Computed values

We ran mBJ on ScInAl<sub>2</sub>O<sub>6</sub> (space group R3) and found that its m<sub>e</sub>* is 0.52 m_0.
When HgZn<sub>2</sub>SeTe<sub>2</sub> (space group P3m1) is calculated with r2SCAN, the m<sub>e</sub>* is 0.05 m_0.
We ran PBEsol on SiGe (space group C2/m) ((100) plane strained biaxially by -0.75%) and found that its m<sub>e</sub>* is 0.27 m_0.
We ran PBEsol on Cd<sub>3</sub>Zn<sub>2</sub>Se<sub>5</sub> (space group R3m) ((11-20) in-plane biaxial strain of +1.5%, no out-of-plane cell relaxation) and found that its m<sub>e</sub>* is 0.05 m_0.